| crystal | symmetry | system | functional | result |
|---|---|---|---|---|
| Sc2SbTe | R3m, no. 160 | Sb-121 Mossbauer data | r²SCAN+rVV10 | δIS (Sb, rel. to InSb) 1.40 mm/s; Mössbauer quadrupole coupling of antimony -1.00 mm/s; electric field gradient (EFG) Vzz at antimony nuclei 2.29 ×10²¹ V/m²; Sb-site field-gradient asymmetry parameter 0.00 |
| Sn6Se5S | C2/m | - | r²SCAN+rVV10 | interband part of Im ε(ω) at a photon energy of 0.5 eV 20; interband part of Im ε(ω) at a photon energy of 0.75 eV 17; interband part of Im ε(ω) at a photon energy of 1 eV 20; interband part of Im ε(ω) at a photon energy of 1.25 eV 24; interband part of Im ε(ω) at a photon energy of 1.5 eV 28; interband part of Im ε(ω) at a photon energy of 2 eV 39 |
| thenardite-type cadmium orthosilicate | - | - | r²SCAN shifted to the HSE06 gap | threshold energy for direct absorption of 1 per micrometer 4.07 eV; calculated optical absorption onset relative to Eg 0.86 eV; threshold energy for direct absorption of 10 per micrometer 4.95 eV; α at 589 nm (direct transitions only) 0.00 per μm; maximum theoretical PV efficiency for a 0.5-micrometer-thick absorber (direct absorption only) 0.2 % |
| Zr-Rh-Ga compound Zr2RhGa8 | P4/mmm, no. 123 | - | r2SCAN meta-GGA | reflectance at 450 nm 53 %; reflectance at 550 nm 55 %; reflectance at 633 nm 55 %; reflectance at 650 nm 55 % |
| AgBiOF2 | Cmcm, no. 63 | - | r2SCAN meta-GGA | n(O 2p) per atom summed over filled states 5.0; mean energy of the filled oxygen 2p states measured from the valence band edge -3.43 eV; n(F 2p) per atom summed over filled states 5.6; mean energy of the filled fluorine 2p states measured from the valence band edge -4.58 eV |
| francium silver hydride (FrAgH2) | Fd-3m, no. 227 | - | r²SCAN shifted to the HSE06 gap | static refractive index n(0) 2.18; clamped-ion dielectric permittivity ε(∞) 4.74; RI at 589 nm 2.30; constringence 12; threshold energy for direct absorption of 1 per micrometer 3.42 eV; calculated optical absorption onset relative to Eg 0.05 eV |
| K10PbHf3Mo12O48 | R-3 | - | HSE06 hybrid DFT | calculated band gap Eg 4.06 eV |
| Hf-Fe-Co compound Hf2FeCo3 | R-3m, no. 166 | - | r2SCAN meta-GGA | C_abs/V of a small sphere in water (400–700 nm) 11 μm²/μm³; C_abs/V of a small sphere in water (700–1350 nm) 3.5 μm²/μm³ |
| iridium platinum germanide (IrPt2Ge4) | C2/m, no. 12 | - | r2SCAN meta-GGA | formation energy -0.37 eV/atom |
| Ca2ZrTiO6 | P21/c | - | r2SCAN meta-GGA | second-order elastic constant C44 108 GPa; second-order elastic constant C55 93.1 GPa; second-order elastic constant C66 104 GPa; second-order elastic constant C15 1.6 GPa; second-order elastic constant C25 6.8 GPa; second-order elastic constant C35 -7.6 GPa |
| Al2GeSe | I-42d, no. 122 | - | r2SCAN meta-GGA | energy above the convex hull 13 meV/atom; cohesive energy of the solid 3.83 eV/atom; volumetric mass density 3.60 g/cm3 |
| calcium silver indium nitride (Ca4AgInN2) | Amm2, no. 38 | - | r2SCAN meta-GGA | average interband ε₂ between 800 and 2500 nm 16 |
| ordered Hf1.5Zr2.5N | Ibam, no. 72 | - | r2SCAN meta-GGA | colour parameter L* 77; CIELAB a* (+ red, − green) 3; b* (CIELAB color) 4; colour coordinate C* (CIELAB) 5 |
| La2RhGe | Amm2 | - | r2SCAN meta-GGA | n(La 5d) per atom summed over filled states 2.1; barycentre of the filled part of the La 5d band referenced to the Fermi energy -1.92 eV; n(La 4f) per atom summed over filled states 0.2; barycentre of the filled part of the La 4f band referenced to the Fermi energy -1.47 eV; n(Rh 4d) per atom summed over filled states 8.3; barycentre of the filled part of the Rh 4d band referenced to the Fermi energy -2.31 eV |
| Sc6Sb5Se | C2/m, no. 12 | - | r2SCAN meta-GGA | volume 24.6 Å³ per atom |
| BaSrSi4 | C2221 | - | r2SCAN meta-GGA | n(Ba 5p) per atom summed over filled states 6.0; barycentre of the filled part of the Ba 5p band referenced to the Fermi energy -14.01 eV; n(Si 3p) per atom summed over filled states 3.3; barycentre of the filled part of the Si 3p band referenced to the Fermi energy -3.47 eV |
| Cd2(SO4)(OH)2 | P2_1/c, no. 14 | - | HSE06 hybrid DFT | calculated band gap Eg 4.70 eV |
| Hg3(AsO4)Cl | P2_13, no. 198 | - | r2SCAN meta-GGA | effective mass of electrons 0.82 mₑ |
| SrNi2GeN | Cmcm, no. 63 | - | r2SCAN meta-GGA | avg. Bader vol. (Sr) 15.8 Å3; avg. Bader vol. (Ni) 13.3 Å3; avg. Bader vol. (Ge) 18.1 Å3; avg. Bader vol. (N) 12.9 Å3 |
| ScGe (scandium monogermanide) | Pnma, no. 62 | - | r2SCAN meta-GGA | real dielectric function ε1(633 nm) 7.8; ε2 at 633 nm 15 |
| francium cerium gold telluride (FrCeAuTe3) | Cmcm, no. 63 | - | r²SCAN+rVV10 | n(Ce 5d) per atom summed over filled states 2.3; n(Ce 4f) per atom summed over filled states 1.1; mean energy of the filled cerium 4f states measured from the valence band edge -0.71 eV; n(Au 5d) per atom summed over filled states 9.7; mean energy of the filled gold 5d states measured from the valence band edge -3.90 eV; n(Te 5s) per atom summed over filled states 1.7 |
| calcium magnesium gold germanide (Ca2MgAu3Ge4) | P-4m2, no. 115 | - | r2SCAN meta-GGA | unscreened plasma frequency 4.23 eV; RMS Fermi velocity 6.80 ×10⁵ m/s; product of resistivity and mean free path 19.6 ×10⁻¹⁶ Ω m²; minimum plasma frequency 3.17 eV; largest principal value of ωp 4.68 eV; ρλ product along the best axis 16.6 ×10⁻¹⁶ Ω m² |
| magnesium uranium fluoride (MgUF5) | C2/c, no. 15 | - | r²SCAN+U | nearest-neighbour Mg–F distance 1.94 Å; nearest-neighbour U–F distance 2.27 Å |
| RbCmW2O8 | C2/c | - | r2SCAN meta-GGA | total moment μ_tot 0.00 μB per formula unit |
| Pd8Si2P | C2/m, no. 12 | - | r2SCAN meta-GGA | nearest-neighbour Pd–Si distance 2.32 Å; nearest-neighbour Pd–P distance 2.44 Å |
| cesium gold arsenide (CsAu2As) | Cmcm, no. 63 | - | r²SCAN+rVV10 shifted to the HSE06 gap | refractive index n along [100] at λ = 589 nm 4.21; nb(589 nm) 2.67; refractive index nc at 589 nm 2.87 |
| Y3O3S | R-3, no. 148 | - | r2SCAN meta-GGA | average Y Bader charge 2.06 e; average O Bader charge -1.46 e; average S Bader charge -1.49 e |
| calcium magnesium silicide (CaMgSi2) | Pnma, no. 62 | - | r2SCAN meta-GGA | reflectance dip wavelength 580 nm; reflectivity at the dip wavelength 40 % |
| PaCu4Si3 | P4/mmm | - | r2SCAN meta-GGA | unscreened Drude plasma energy 3.81 eV; smallest eigenvalue of the unscreened plasma frequency tensor 3.01 eV; energy of the lowest plasmon mode 16.72 eV; Q_LSP (−ε′/ε″) at 633 nm 0.10; fraction of incident sunlight absorbed by an opaque specimen 44 %; visible light transmittance of a 10 nm film 23 % |
| uranium neptunium fluoride (UNp2F11) | Ibam, no. 72 | - | r²SCAN+U | g(EF) 0.37 per eV per atom |
| barium scandium palladium arsenide (Ba2ScPd3As4) | P-4m2, no. 115 | - | r2SCAN meta-GGA | n(Ba 5p) per atom summed over filled states 6.0; barycentre of the filled part of the Ba 5p band referenced to the Fermi energy -13.38 eV; n(Sc 3d) per atom summed over filled states 1.8; barycentre of the filled part of the Sc 3d band referenced to the Fermi energy -1.94 eV; n(Pd 4d) per atom summed over filled states 9.3; barycentre of the filled part of the Pd 4d band referenced to the Fermi energy -3.05 eV |
| calcium osmium silicide (CaOs4Si2) | Cmmm, no. 65 | - | r2SCAN meta-GGA | N(EF) including spin-orbit coupling 0.17 per eV per atom; binding energy per atom relative to free atoms (SOC included) 6.51 eV/atom |